{"compound": "Ru(0001)-(2×2) with 0.25 ML of O in hcp sites", "system": "surface Ru atom (bonded to O and 9 Ru, and to Cl of the adsorbate; 1.1 Å below the adsorbate-free surface's top heavy atom; one of 2 alike) beside intact adsorbed BCl3, θ = 0.99 nm⁻²", "method": "r2SCAN+rVV10", "remark": "at best metastable, as a reacted form is lower", "d(Ru–O) [Å]": 2.03, "smallest bond length d(Ru–Ru) [Å]": 2.58, "max. Ru-Ru bond distance [Å]": 2.86, "bond length between surface Ru and adsorbate Cl [Å]": 2.52}
{"compound": "gas-phase reaction SiH3Et → SiH2 + C2H6", "method": "transition-state theory on PBE0-D3(BJ)", "remark": "not checked against measurements", "log10 k_uni (s⁻¹) in the high-pressure limit at 200 °C": -17.2, "log10 k_uni (s⁻¹) in the high-pressure limit at 300 °C": -11.8, "log10 k_uni (s⁻¹) in the high-pressure limit at 400 °C": -8.0}
{"compound": "surface reaction SiI₂CH₃* → SiICH₃* + I* on the Si-terminated PtSi(011) surface (axes b < a < c)", "method": "r2SCAN+rVV10//rev-vdW-DF2", "remark": "the same calculation in rev-vdW-DF2 missed its lab check; no saddle, as the path falls straight to the products", "top of the proposed energy profile, referenced to the adsorbed reactant [eV]": 0.23}
{"compound": "a free-standing (101) film of 6 cation layers cut from rutile (P42/mnm) TiO2", "system": "in-plane lattice relaxed, with areas as cut, bare", "method": "r2SCAN+rVV10", "remark": "not checked against measurements; these methods wrongly put other TiO2 phases below rutile", "total energy minus that of the bulk rutile (P42/mnm) phase [meV per cation]": 380.0}
{"compound": "amorphous InGaZnO4 of low density (5.53 g/cm³)", "system": "O atom (bonded to 1 In, 1 Ga and 1 Zn; 2.86 Å from the defect) at an O vacancy holding one H (charge -1; as H on metal; the missing O was bonded to 1 In and 2 Ga; nearest metals Ga at 1.6 Å, In at 2.1 Å, Ga at 2.5 Å, Zn at 3.4 Å and In at 3.5 Å)", "method": "LAK on r2SCAN geometries", "remark": "such values missed their lab check; a learned potential made the glass; metals trap two of the electrons, and in HSE06 such forms are almost never as stable as charge +1; includes a lasting rearrangement of the glass", "NQCC C_Q for ¹⁷O [MHz]": 4.77}
{"compound": "amorphous In-Ga-Zn oxide (In:Ga:Zn = 2:3:1)", "system": "O atom (neighbours Ga at 1.85 Å (which has 4 O), Ga at 1.86 Å (4 O), In at 2.13 Å (5 O); 3.92 Å from the defect) at an O vacancy (charge 0; the missing O was bonded to 1 In and 3 Ga; nearest metals In at 1.8 Å, Ga at 2.0 Å, Ga at 2.3 Å, Ga at 2.3 Å and Zn at 3.5 Å)", "method": "r2SCAN", "remark": "such values missed their lab check; a learned potential made the glass", "NQCC C_Q for ¹⁷O [MHz]": 5.63, "EFG asymmetry parameter η": 0.40}
{"compound": "monoclinic β-Ga₂O₃ (C2/m) with 4.17% of the Ga atoms replaced by Hf (1.6×10²¹ cm⁻³)", "system": "dopants: neutral and periodic, site neighbors: 6 O, lattice: undoped r2SCAN, site symmetry: m, SOC: off", "method": "TASK on r2SCAN geometries", "remark": "the same calculation in HSE06 missed its lab check", "rigid-band electron optical mass along [100] of the dopant-free host at the same carrier concentration [m_0]": 0.517, "electron optical effective mass along b from the rigid bands of the pristine host at equal carrier density [m_0]": 0.482, "optical effective mass perpendicular to the ab plane of the undoped host in the rigid-band approximation at the same electron concentration [m_0]": 0.480}
{"compound": "bare β-Si₃N₄ (0001) surface", "system": "C atom (in CH3; bonded to 3 H, and to Si of the surface; one of 3 alike) of reacted InMe3 (split into In (on N) and 3 × CH3 (on Si)), θ = 0.67 nm⁻²", "method": "r2SCAN ΔSCF on r2SCAN+rVV10 geometries", "remark": "not checked against measurements; the surface is metastable, as it has a lower form; other products may be lower", "shift in carbon 1s binding energy from that of carbon bonded to 3 H and In in trimethylindium vapour [eV]": 0.15, "initial-state part of the C 1s shift (relative to C bonded to 3 H and In in gaseous InMe3) [eV]": 0.99, "final-state (screening) part of the C 1s shift (relative to C bonded to 3 H and In in gaseous InMe3) [eV]": -0.84}
{"compound": "Mo(CH3C(CH2)(CH3)N)((CH3)3CN) adsorbed on Mo(111)", "method": "r2SCAN+rVV10//rev-vdW-DF2", "remark": "the same calculation in rev-vdW-DF2 missed its lab check", "formation energy referenced to solid Mo and gas-phase CH₄, NH₃ and H₂ [eV]": 2.95}
{"compound": "aqueous-phase reaction of HF with SiH₂(OH)-SiH₂SiH₃ (Si cluster model) that breaks the Si-Si bond", "system": "microsolvated by 3 extra waters, 1 mol/L etchant, associative route", "method": "r2SCAN-D4/SMD//B3LYP-D4", "remark": "this method missed its lab check; in ωB97M-V/SMD it lies below a neighboring minimum, so is no barrier from that side", "free energy of the third activated complex (H transfer) relative to the sum of the individual reactant free energies at 25 °C [kJ/mol]": 46.4}
{"compound": "a-In–Ga–Zn–O with cation ratio In:Ga:Zn = 1:3:2", "system": "O atom (bonded to 1 Ga and 2 Zn; to 1 In, 1 Ga and 2 Zn without the defect; 2.64 Å from the defect) at interstitial H (charge +1; as a hydroxyl; nearest metals Zn at 2.4 Å, Zn at 2.5 Å, In at 2.6 Å, Zn at 2.7 Å and Zn at 3.0 Å)", "method": "r2SCAN", "remark": "not checked against measurements; a learned potential made the glass; without the cell's charged background, about 0.2 eV higher per unit of positive charge; with the core hole its sign may differ", "O 1s XPS binding energy shift (initial-state approximation) referenced to the mean of all O sites in the defect-free film [eV]": -0.20, "initial-state oxygen 1s core-electron binding energy minus that of the same atom without the defect [eV]": 0.00}
{"compound": "gaseous HfCp(NMe2)2⁻", "system": "singlet, anion of: (cyclopentadienyl)bis(dimethylamido)hafnium", "method": "ωB97X-D3(BJ)", "remark": "more diffuse functions might bind the anion more; the ion is at best metastable", "Hf Hirshfeld charge [e]": 0.27, "Hirshfeld charge of the cyclopentadienyl ligand [e]": -0.52, "least positive Hirshfeld partial charge on a dimethylamido (NMe2) ligand [e]": -0.39, "highest net Hirshfeld charge of any dimethylamide ligand [e]": -0.36}
{"compound": "amorphous Al2O3 with 7.2 OH per nm²", "system": "reaction CF3C2H4SH → C3H4F3S* + H* (by S-H scission), 1.11 nm² cell, gas at 10 Pa", "method": "transition-state theory on rev-vdW-DF2//r2SCAN+rVV10", "remark": "this method missed its lab check on sticking probabilities; a lower path may exist; one patch of a glass that a learned potential made; the product can fall back, so it assumes a further step that takes 1 s; the slab has a lower form; with estimated vibrations", "log10 of the net rate per site in s⁻¹ at 150 °C, for this reaction in the absence of competing ones": -10.1, "log10 of the net rate per site in s⁻¹ at 250 °C, for this reaction in the absence of competing ones": -11.0, "log10 of the net rate per site in s⁻¹ at 350 °C, for this reaction in the absence of competing ones": -11.6, "log10 of the net rate per site in s⁻¹ at 450 °C, for this reaction in the absence of competing ones": -12.1}
{"compound": "C", "space_group": "Fd-3m", "system": "Cu on C's site, neutral, 3 unpaired electrons", "method": "r2SCAN", "d_Cu–C (4 nearest C) [Å]": 1.79, "harmonic copper–carbon stretch constant for the 4 closest carbon atoms [eV/Å²]": 19.8}
{"compound": "isolated Sc⁰–La⁰ atom pair", "system": "lowest state identified, spin-unrestricted SCF", "method": "scalar-relativistic MP2", "remark": "unlike r2SCAN's", "number of excess majority-spin electrons at a distance of 1.4 Å": 2, "number of excess majority-spin electrons at a distance of 1.8 Å": 0.00, "number of excess majority-spin electrons at a distance of 2.4 Å": 2}
{"compound": "gaseous IrS", "system": "name: iridium monosulfide", "method": "ωB97M-V without VV10//ωB97X-D3(BJ)", "permanent dipole moment (PDM) [D]": 2.61}